DFT results

Q: What does HSE give for W replacing Ga (W_Ga) in zinc-blende gallium phosphide (space group F-43m) (charge +1, spin 1, about Td symmetry, nucleus: P with 4 Ga at 2.35 to 2.37 Å, 5.94 Å from the atom with the most spin, mean of 12 alike) (remark: the isotropic part lacks core polarization)?
A: The principal ³¹P hyperfine value (smallest in size) is 2.79 MHz, the principal ³¹P hyperfine value (middle in size) is 2.95 MHz and the principal ³¹P hyperfine value (largest in size) is 4.90 MHz.